First-principles data

| compound | system | theory | remark | result |
|---|---|---|---|---|
| TaN (101̄3) twin boundary (WC type) | - | PBEsol + spin-orbit coupling + Landauer transport | the same calculation in r2SCAN missed its lab check on pure metals' clean boundaries; sensitive to the cell, as the crystal has few channels; may not be converged | RA 187 fΩ m²; mean reflection coefficient for electrons 73.5 %; Landauer conductance per unit area 0.003936 ×10¹⁵ S/m² |
| amorphous InGaO_x (In/Ga = 1/5) | O atom (bonded to 1 In and 2 Ga; to 1 In and 3 Ga without the defect; 2.88 Å from the defect) at interstitial H (charge +1; as a hydroxyl; nearest metals Ga at 2.5 Å, In at 2.6 Å, Ga at 2.6 Å, Ga at 2.7 Å and In at 2.8 Å) | r2SCAN | not checked against measurements; a learned potential made the glass; without the cell's charged background, about 0.2 eV higher per unit of positive charge; with the core hole its sign may differ | initial-state contribution to the O 1s binding energy shift from the average over O atoms in the defect-free film 0.52 eV; initial-state oxygen 1s core-electron binding energy minus that of the same atom without the defect 0.29 eV |
| reaction CNH2* → NH2* + C* on Sc/Si-terminated ScSi(010) (axes c < a < b) | - | harmonic transition-state theory on rev-vdW-DF2 | this method missed its lab check on barriers | log10 k_fwd (s⁻¹) at 200 °C 5.1; log10 k_fwd (s⁻¹) at 300 °C 6.6; log10 k_fwd (s⁻¹) at 400 °C 7.7; log10(k_rev/s⁻¹) at 300 °C, per site at unit coverages -1.7 |
| interstitial hydrogen in amorphous indium gallium oxide (In:Ga = 3:1) | structure 6, 180 atoms per cell, E_F = E_C, μ = ½E(H₂) | HISS | a learned potential made the glass; not checked against measurements | E_form (q = +1, most stable site) -0.79 eV |